Simulation summary

1. TaNbN(100) slab (P4/nmm, tetragonal), 6.3 Å film: GGA-PBE work function Φ 3.62 eV
2. TaNbAsP (Pc), (010) surface, 14.5 Å film: BLYP work function Φ 3.69 eV
3. fcc metallic silver(111) slab, 7.2 Å film: GGA-PBEsol work function Φ 4.62 eV [lab value: work function = 4.5 eV (single crystal, (111) face, 298 K, UPS secondary electron cutoff)]
4. Ba₂IrO₄(001) slab (I4/mmm, tetragonal), 6.5 Å film: optB88-vdW work function Φ 2.07 eV
5. ZrTi₂N₃(010) slab (Immm, orthorhombic), 6.5 Å film: GGA-PBE work function Φ 2.73 eV
6. PdAuSn8 (C222), (010) surface, 11.8 Å film: GGA-PBE work function Φ 4.01 eV
7. CoFe (P2/c), (001) surface, 3.4 Å film: GGA-PBEsol work function Φ 4.48 eV
8. WC-type tungsten mononitride(112̄0) slab, 8.5 Å film: GGA-PBEsol work function Φ 4.54 eV [lab value: WN (phase not stated): work function = 5 eV (capacitor top electrode material)]
9. Ta₂NbN₃(101̄0) slab (P6̄2m, hexagonal), 17.7 Å film: GGA-PBE work function Φ 4.45 eV
10. MgZn₃O₄(010) slab (Amm2, orthorhombic), 3.8 Å film: LDA (remark: doubtful: the cell's symmetry or starting geometry may have kept it from a lower structure) work function Φ 5.90 eV
11. AuNiPdSn (P3m1), (11-20) surface, 4.0 Å film: GGA-PBE work function Φ 4.55 eV
12. tantalum disilicide, film, in (001) orientation,, about 8 Å thick, with Al for the outermost Si: GGA-PBEsol work function Φ 3.22 eV
13. AuPdSn₂(112̄0) slab (P3̄m1, trigonal), 4.2 Å film: GGA-PBEsol work function Φ 4.36 eV
14. NbMoN₂(112̄0) slab (P6̄m2, hexagonal), 5.8 Å film: GGA-PBE work function Φ 4.20 eV
15. LaCu2Si2 (I4/mmm), (100) surface, 6.2 Å film: r2SCAN+rVV10 work function Φ 4.02 eV
16. TaNbCS (Imm2), (010) surface, 6.3 Å film: GGA-PBEsol work function Φ 4.65 eV
17. fcc copper(111) slab, 8.2 Å film: GGA-PBEsol work function Φ 4.93 eV [lab value: work function = 4.94 eV (single crystal, (111) face, clean surface)]
18. TaGaAs(001) slab (C2, monoclinic), 11.3 Å film: LDA work function Φ 4.29 eV
19. ThPd(001) slab (Pnma, orthorhombic), 8.7 Å film: GGA-PBEsol work function Φ 3.18 eV
20. AuCu3-type ScIn₃(111) slab (Pm3̄m, cubic), 12.9 Å film: LDA work function Φ 4.32 eV
21. Hf₃C₂N(001) slab (I4/mmm, tetragonal), 13.7 Å film: GGA-PBEsol work function Φ 3.28 eV
22. Mn₂AlSb, film, in (100) orientation,, about 10 Å thick (on the ordered crystal's own axes), with Pb for the outermost Sb: r²SCAN work function Φ 4.20 eV
23. ZrSeTe, Y_Zr in a sheet, 25% Y: PBE+SOC work function Φ 5.35 eV
24. WPtPd(100) slab (Imm2, orthorhombic), 4.1 Å film: GGA-PBE work function Φ 4.87 eV